Task: estimate the r²SCAN result for crystalline InGaZnO4 (R3m) at a substitutional Sb doping level of 3.1×10²¹/cm³ (Zn-site fraction 25%) (crystal with Ga and Zn in separate layers, periodic array of neutral dopants, at the undoped r2SCAN lattice, site symmetry m, no spin-orbit coupling) (remark: not checked against measurements; its carriers are neither clearly free nor bound; the valence band edge is ill-defined).
Answer: mean energy of the Sb p level in the conduction band (above the valence band edge) 4.93 eV, bottom of the Sb p level in the conduction band (above the valence band edge) 4.33 eV, top of the Sb p level in the conduction band (above the valence band edge) 5.44 eV, filling of the Sb p level in the conduction band 0.0 % and share on Sb of the Sb p level in the conduction band 36 %